| formula | symmetry | case | theory | remark | result |
|---|---|---|---|---|---|
| AgKFr<sub>2</sub>F<sub>6</sub> | Fm-3m, #225 | - | DFT-PBEsol | doubtful: the average over energy may be far from the value at the Fermi level itself, and can even change the other way | electronic DOS in a window of about ±0.4 eV centered on the Fermi energy 0.553 states/eV per atom |
| ZnCd<sub>5</sub>Te<sub>6</sub> | R3, #146 | Sb<sub>Te</sub> (site 3 of 4), 1 in every 12 substituted | B3LYP | - | calculated E<sub>LUMO</sub> − E<sub>HOMO</sub> 0.000 eV |